DFT results

We ran HSE on wurtzite HgS(11-20) (8.3 Å thick) and found that its calculated smallest direct gap is 1.805 eV. Measurements on bulk HgS (P3121) find a band gap of 2.1 eV (red form).
We ran PET-OMat-S (machine-learned potential) on TiNbInC (P-6m2) and found that its energy of formation is -0.59 eV per atom.
We ran r²SCAN on InBNSb(11-20) (R3m) (7.2 Å thick) and found that its work function is 4.49 eV.
We ran DFT-LDA on Al substituting for Sn in Au2AgSn (P-6m2) (1 in 8) and found that its lattice constant a is 4.124 Å, its lattice constant c is 5.516 Å, its mean distance from the doped site to its 6 nearest neighbours is 2.620 Å and its change in volume per atom is -1.254 %.